* C7H4Cl2O [#4], +3% biaxial strain parallel to (001): r²SCAN+D3(BJ) (remark: doubtful: the result may have an error that comes from the set-up or the analysis) electron band mass 3.88 m0
* hexagonal LiO [P63/mmc], +1.5% uniaxial strain along [1-100], other dimensions held: GLLB-SC electron band mass 1.02 m0
* BeSeTeZn [#156]: PBEsol electron band mass 0.16 m0
* Ge8Mg3O20Zn [#6]: PBEsol electron band mass 0.29 m0
* Ag2HfO6S [#225], 2.5 GPa: HLE17 electron band mass 0.53 m0
* AgAlSe4Ti [#82]: PBEsol electron band mass 0.90 m0
* Al3LuO9Sc2 [#156]: HLE17 electron band mass 0.90 m0
* C6H5BrN2 [#2]: HISS (remark: doubtful) electron band mass 6.68 m0
* CdCs2S2 [#72]: PBEsol electron band mass 0.29 m0
* AlF6Rb3 [#87]: HSE06 electron band mass 0.50 m0
* Na2S4SiZn [#7]: LDA electron band mass 0.29 m0
* K2TlPO4 [Imm2], +0.75% biaxial strain in the (001) plane: r2SCAN (remark: doubtful) electron band mass 1.02 m0
* CdS [R3m], at 1.5 GPa: HSE06 electron band mass 0.17 m0; vs measured: CdS (P63mc) at ambient pressure: electron mass 0.2 m_e (at Γ)
* gallium monosulfide [#166], uniaxially strained by -1.2% along [11-20]: HSE06+D3 electron band mass 0.52 m0
* F3HLi4 [#221], uniaxially strained by -1.5% along [111]: WC electron band mass 1.23 m0
* GaAl4N5 [I4/m], -3% uniaxial strain along [100]: PBEsol electron band mass 0.40 m0